Computed values

Calculations on tetragonal CaAuIn3 (I4mm) with HSE06 (remark: without LO-TO splitting) yield an ω_max(Γ) of 175 cm⁻¹.

With PET-OMat-S (machine-learned potential), we obtain for tetragonal HfNb2Cu (P4/mmm) (remark: without LO-TO splitting) an ω_max(Γ) of 199 cm⁻¹.

Calculations on monoclinic In2AlP2As (Cm) with PBEsol (remark: without LO-TO splitting) yield an ω_max(Γ) of 413 cm⁻¹.

Calculations on Rh2CoAgAl4 (R-3m) with PET-OMat-S (machine-learned potential) (remark: without LO-TO splitting) yield an ω_max(Γ) of 321 cm⁻¹.